r²SCAN run on Mn6Co6Ga3Ge (manganese cobalt gallium germanide) [R-3m], (11-20) face finished: work function = 4.57 eV
phonons alone in r²SCAN, at 300 K run on Li3Pd4Sn11 intermetallic [Amm2] finished: mean free path of electrons at 300 K in r2SCAN = 6.5 nm
r²SCAN run on Ag5Au4Zn2 [P-1], (1-12) surface finished: work function = 4.68 eV
r²SCAN+rVV10 run on zircon-type O4PSc, (310) face finished: surface energy = 1.13 J/m2
linear response in r²SCAN run on C40 Si2Ti [P6222] finished: electron-phonon coupling λ = 0.34
r²SCAN run on V2Mn3Al [P-3m1], (01-11) surface finished: surface energy = 2.03 J/m2
r²SCAN run on Sc4PtCd intermetallic [F-43m] finished: density = 6.15 g/cm³, energy above competing phases = 7 meV/atom, cohesive energy = 4.45 eV/atom, states at Fermi level = 0.71 per eV per atom
r²SCAN run on Bi3Cl4NdO4 [Pmm2] finished: volume = 19.0 Å³/atom
r²SCAN+rVV10 run on Ag2BeSiS4 [Pc] finished: shear modulus = 24 GPa, Young's modulus = 65 GPa
phonons alone in r²SCAN, at 300 K run on AuCdSn intermetallic [F-43m] finished: mean free path of electrons at 300 K in r2SCAN = 15.2 nm
r²SCAN+U run on In3CrO6 (indium chromium oxide) [Ia-3] finished: net magnetic moment = 0.00 μB/atom
r²SCAN run on MgO32Si16 [P2/m] finished: formation energy = -2.91 eV/atom
r²SCAN run on ordered Mg0.25Hg0.25Zn0.5Se [I-42m], (001) face finished: surface energy = 0.51 J/m2
r²SCAN run on chalcopyrite CuGaTe2 [I-42d] finished: hydrostatic piezoelectric coefficient = 0.0 pC/N, largest piezoelectric shear coefficient = 3.3 pC/N, largest coupling of a shear thickness vibration = 0.3 %
r²SCAN run on NiRh2Zn3 intermetallic [P4/mmm] finished: volume = 12.7 Å³/atom
r²SCAN+rVV10 run on Ag2TeS [Cmc21] finished: formation energy = -0.01 eV/atom
r²SCAN run on calcium ferrite-type Al2CaO4, (110) face finished: surface energy = 1.70 J/m2
r²SCAN run on Sr2BiVO6 (strontium bismuth vanadium oxide) [Cmc21] finished: volume = 16.6 Å³/atom
an optimally tuned hybrid (PBE-based) run on β-Ge3N4 [P63/m] finished: tuned share of exact exchange at short range = 21.6 %, spread of the Wannier function that it's tuned on = 1.30 Å²
r²SCAN run on La3Ga5SnO14 (lanthanum gallium tin oxide) [P3] (remark: without LO-TO splitting) finished: highest zone-center phonon frequency = 756 cm-1
rev-vdW-DF2 run on BrLa5S4 [R-3m] finished: net magnetic moment = 0.00 μB/atom
r²SCAN+rVV10 run on Ag2GeSrTe4 [I222] finished: net magnetic moment = 0.00 μB/atom
r²SCAN+rVV10 run on Al2MgS2Se2 [R-3m] finished: bulk modulus = 38 GPa
r²SCAN+rVV10 run on CuGaSnS4 (copper gallium tin sulfide) [I-4] finished: density = 4.19 g/cm³, energy above competing phases = 39 meV/atom, cohesive energy = 3.87 eV/atom
rev-vdW-DF2 run on 1T-SiTe2 [P-3m1] finished: calculated band gap = 0.00 eV
r²SCAN+U run on FeTi2O5 [Cmcm] finished: density = 4.14 g/cm³, energy above competing phases = 2 meV/atom
r²SCAN+rVV10 run on CaRhAs2 [Cmcm], (111) surface finished: work function = 3.83 eV
r²SCANh run on orthorhombic CaO6Ta2 finished: electronic permittivity = 4.33, lowest optical vibration at Γ = 49 cm⁻¹, highest vibration at Γ, with the longitudinal shift = 921 cm⁻¹
r²SCAN run on MnCoB3 (manganese cobalt boride) [Cmcm], (151) face finished: surface energy = 2.10 J/m2
r²SCAN run on Al2Te4O11 [Pc], (111) surface (remark: perhaps lowered by a distortion) finished: surface energy = 0.62 J/m2
r²SCAN+rVV10 run on TaNbB (tantalum niobium boride) [Cmcm], (010) face finished: surface energy = 3.49 J/m2
Boltzmann equation in r²SCAN run on GeSc2Te [R-3m] (remark: without scattering by electrons; metallic, and in good metals electrons carry most of the heat; the lattice part leaves out scattering by electrons, so may be too high) finished: electronic thermal conductivity by Wiedemann Franz at 300 K (PBEsol) = 37.00 W/(m K), ratio of the best direction's lattice thermal conductivity to the worst's at 300 K by the Boltzmann equation in r2SCAN = 1.01, lattice thermal conductivity in its worst direction at 300 K by the Boltzmann equation in r2SCAN = 8.98 W/(m K), mean lattice thermal conductivity in r2SCAN at 300 K = 9.05 W/(m K)